Within vdW-DF2, the (11-20) surface of Sc2SiSe (R-3m, #166) (t_film = 5.7 Å) is found to have a density of states within about 0.2 eV of the Fermi energy of 0.871 states/eV per atom.
Within DFT-PBEsol, the (101) surface of Hf5AlPb2 (I4/mcm, #140) (t_film = 9.8 Å) is found to have a density of states within about 0.2 eV of the Fermi energy of 1.022 states/eV per atom.